Calculated properties

rVV10 gives AgCuS6 (space group C2/m) a formation energy per atom of -0.1 eV per atom.